Simulation summary

## In3P2Sb (space group Imm2), (010) surface, 6.4 Å film
PET-MAD-S 1.6 (machine-learned potential) results
surface energy: 0.74 J m⁻²

## ZrNb (space group P21/m), (001) surface, 5.7 Å film
PBE results
remark: doubtful: it includes the strain energy of another functional's geometry
surface energy: 1.68 J m⁻²

## tantalum niobium carbide (Ta2Nb2C3) (space group R3m, no. 160), (11-20) facet, 7.8 Å slab
PBE results
remark: doubtful: it includes the strain energy of another functional's geometry
surface energy: 3.32 J m⁻²

## (110)-oriented intermetallic RuIrNiCu surface (space group Pmm2, no. 25), 6.5 Å slab
PET-OMat-S (machine-learned potential) results
surface energy: 2.03 J m⁻²